Ga₅AlN₆ (P31m, No. 157), (101̄0) slab, 4.8 Å thick film / HSE06@PBE / computed energy band gap 2.49 eV
alpha-quartz germanium(IV) oxide / PBE0@PBE / computed energy band gap 6.07 eV [measured: band gap 6.6 eV (hexagonal, quartz type)]